First-principles data

* α-cristobalite SiO$_2$(101) terminated by 4.9 non-geminal single silanol groups per nm², reaction O-Si(OEt)3* + O3 → O-Si(OEt)2(OCHMe-OOOH)* (oxidant's insertion; following O-H* + Si(OEt)4 → O-Si(OEt)3* + EtOH; the grafted Si is bonded to one O of the surface), 1.63 nm² slab cell: transition-state theory on RPBE//r2SCAN+rVV10 (remark: not checked against measurements; one determinant describes ozone poorly) log10 of the gas-surface reaction rate in s⁻¹ per free site at a reactant gas pressure of 1 Torr and 100 °C -5.5, log10 of the gas-surface reaction rate in s⁻¹ per free site at a reactant gas pressure of 1 Torr and 200 °C -3.9, log10 of the gas-surface reaction rate in s⁻¹ per free site at a reactant gas pressure of 1 Torr and 300 °C -2.7, log10 of the gas-surface reaction rate in s⁻¹ per free site at a reactant gas pressure of 1 Torr and 400 °C -1.9